Calculated properties

GeCrTe3, 2D slab
functional: SCAN
IP: 4.87 eV